DFT results

With r2SCAN+rVV10, for the best-conducting or the mean polarisation, we obtain for tetragonal In₄SbTe₃ (I4/mmm) (remark: above a zero of ε1 at 1.43 eV that is too damped to count) an Epl of the lowest plasmon mode (best-conducting or average polarization) of 14.15 eV. Calculations on orthorhombic HoGeSi (Cmcm) with r2SCAN, for the best-conducting or the mean polarisation (remark: above a zero of ε1 at 3.13 eV that is too damped to count) yield an Epl of the lowest plasmon mode (best-conducting or average polarization) of 15.86 eV. Calculations on orthorhombic Dy₂Ru₃Ga₉ (Cmcm) with r2SCAN, for the best-conducting or the mean polarisation (remark: above a zero of ε1 at 1.65 eV that is too damped to count) yield an Epl of the lowest plasmon mode (best-conducting or average polarization) of 16.35 eV. Calculations on orthorhombic V₂Mn₃Al (Cmmm) with r2SCAN, for the best-conducting or the mean polarisation (remark: above a zero of ε1 at 0.96 eV that is too damped to count) yield an Epl of the lowest plasmon mode (best-conducting or average polarization) of 16.17 eV. Calculations on cubic MgAl₇ (Fm3̄m) with r2SCAN, for the best-conducting or the mean polarisation yield an Epl of the lowest plasmon mode (best-conducting or average polarization) of 15.51 eV. Calculations on PrSi (Pnma) with r2SCAN, for the best-conducting or the mean polarisation (remark: above a zero of ε1 at 0.90 eV that is too damped to count) yield an Epl of the lowest plasmon mode (best-conducting or average polarization) of 13.78 eV. With r2SCAN, for the best-conducting or the mean polarisation, we obtain for rhombohedral Zr₂Mo₂C₃ (R3̄m) (remark: above a zero of ε1 at 1.64 eV that is too damped to count) an Epl of the lowest plasmon mode (best-conducting or average polarization) of 21.96 eV. With r2SCAN, for the best-conducting or the mean polarisation, we obtain for monoclinic ScZrRhSi₂ (C2/m) (remark: above a zero of ε1 at 1.09 eV that is too damped to count) an Epl of the lowest plasmon mode (best-conducting or average polarization) of 17.80 eV. Calculations on tetragonal ErFeSi (P4/nmm) with r2SCAN, for the best-conducting or the mean polarisation (remark: above a zero of ε1 at 0.50 eV that is too damped to count) yield an Epl of the lowest plasmon mode (best-conducting or average polarization) of 16.36 eV. With r2SCAN, for the best-conducting or the mean polarisation, we obtain for tetragonal Tm₂MgGe₂ (P4/mbm) (remark: above a zero of ε1 at 0.79 eV that is too damped to count) an Epl of the lowest plasmon mode (best-conducting or average polarization) of 15.22 eV. Calculations on FeB-type HfB with r2SCAN, for the best-conducting or the mean polarisation (remark: above a zero of ε1 at 1.73 eV that is too damped to count) yield an Epl of the lowest plasmon mode (best-conducting or average polarization) of 20.71 eV. Calculations on Nb3Pd (Cmmm) with r2SCAN, for the best-conducting or the mean polarisation yield an Epl of the lowest plasmon mode (best-conducting or average polarization) of 11.98 eV. Calculations on orthorhombic LaSnGe (Cmcm) with r2SCAN, for the best-conducting or the mean polarisation (remark: above a zero of ε1 at 2.57 eV that is too damped to count) yield an Epl of the lowest plasmon mode (best-conducting or average polarization) of 13.32 eV. With r2SCAN+rVV10, for the best-conducting or the mean polarisation, we obtain for tetragonal Fe₃Ni₂ (P4/mmm) (remark: above a zero of ε1 at 1.28 eV that is too damped to count) an Epl of the lowest plasmon mode (best-conducting or average polarization) of 12.13 eV. Calculations on orthorhombic ScPtGe (Pnma) with r2SCAN, for the best-conducting or the mean polarisation (remark: above a zero of ε1 at 1.56 eV that is too damped to count) yield an Epl of the lowest plasmon mode (best-conducting or average polarization) of 16.86 eV. With r2SCAN, for the best-conducting or the mean polarisation, we obtain for Heusler Cu2ZrAl (Fm-3m) (remark: above a zero of ε1 at 1.06 eV that is too damped to count) an Epl of the lowest plasmon mode (best-conducting or average polarization) of 14.85 eV. With r2SCAN, for the best-conducting or the mean polarisation, we obtain for orthorhombic Sr₂ZnAl (Amm2) (remark: above a zero of ε1 at 2.28 eV that is too damped to count) an Epl of the lowest plasmon mode (best-conducting or average polarization) of 9.89 eV. With r2SCAN, for the best-conducting or the mean polarisation, we obtain for orthorhombic CaNiIn₄ (Cmcm) an Epl of the lowest plasmon mode (best-conducting or average polarization) of 11.77 eV. With r2SCAN, for the best-conducting or the mean polarisation, we obtain for hexagonal Ta₅Ge₃B (P6₃/mcm) (remark: above a zero of ε1 at 1.31 eV that is too damped to count) an Epl of the lowest plasmon mode (best-conducting or average polarization) of 21.74 eV. With r2SCAN, for the best-conducting or the mean polarisation, we obtain for Li5Ti8O16 (P1) (remark: above a zero of ε1 at 1.05 eV that is too damped to count) an Epl of the lowest plasmon mode (best-conducting or average polarization) of 10.34 eV. Calculations on orthorhombic V₄SiC₂ (Cmcm) with r2SCAN, for the best-conducting or the mean polarisation (remark: above a zero of ε1 at 0.21 eV that is too damped to count) yield an Epl of the lowest plasmon mode (best-conducting or average polarization) of 21.97 eV. Calculations on orthorhombic Nd₂Cu₂Cd (Cmmm) (wavelength: 633, thickness: 10) with PBEsol, for the best-conducting or the mean polarisation (remark: above a zero of ε1 at 4.08 eV that is too damped to count) yield an Epl of the lowest plasmon mode (best-conducting or average polarization) of 11.95 eV. With r2SCAN, for the best-conducting or the mean polarisation, we obtain for Ti2NbSn (P42/mmc) (remark: above a zero of ε1 at 2.63 eV that is too damped to count) an Epl of the lowest plasmon mode (best-conducting or average polarization) of 17.43 eV. With r2SCAN, for the best-conducting or the mean polarisation, we obtain for tetragonal NiPdTe (P4/nmm) (remark: above a zero of ε1 at 2.30 eV that is too damped to count) an Epl of the lowest plasmon mode (best-conducting or average polarization) of 15.20 eV. Calculations on cubic RhZn₇ (Fm3̄m) with r2SCAN, for the best-conducting or the mean polarisation yield an Epl of the lowest plasmon mode (best-conducting or average polarization) of 13.44 eV. Calculations on 2H-TaSe2 (P63/mmc) (wavelength: 775, thickness: 10) with r2SCAN, for the best-conducting or the mean polarisation yield an Epl of the lowest plasmon mode (best-conducting or average polarization) of 0.99 eV. Calculations on monoclinic Sc₂Zr (C2/m) with r2SCAN, for the best-conducting or the mean polarisation (remark: above a zero of ε1 at 0.86 eV that is too damped to count) yield an Epl of the lowest plasmon mode (best-conducting or average polarization) of 6.20 eV. With r2SCAN+rVV10, for the best-conducting or the mean polarisation, we obtain for Mo9NiSi6 (I-42m) (remark: above a zero of ε1 at 0.28 eV that is too damped to count) an Epl of the lowest plasmon mode (best-conducting or average polarization) of 22.55 eV. With r2SCAN+rVV10, for the best-conducting or the mean polarisation, we obtain for trigonal Sr₉Bi₃N₂ (P3̄m1) (remark: above a zero of ε1 at 0.79 eV that is too damped to count) an Epl of the lowest plasmon mode (best-conducting or average polarization) of 9.94 eV. With r2SCAN, for the best-conducting or the mean polarisation, we obtain for triclinic Ta₆S (P1̄) (remark: above a zero of ε1 at 0.12 eV that is too damped to count) an Epl of the lowest plasmon mode (best-conducting or average polarization) of 21.94 eV. Calculations on orthorhombic PdTe₄ (Pmna) with r2SCAN, for the best-conducting or the mean polarisation (remark: above a zero of ε1 at 0.81 eV that is too damped to count) yield an Epl of the lowest plasmon mode (best-conducting or average polarization) of 17.42 eV. With r2SCAN, for the best-conducting or the mean polarisation, we obtain for hexagonal Hf₂Sn (P6₃/mmc) (remark: above a zero of ε1 at 1.98 eV that is too damped to count) an Epl of the lowest plasmon mode (best-conducting or average polarization) of 16.55 eV.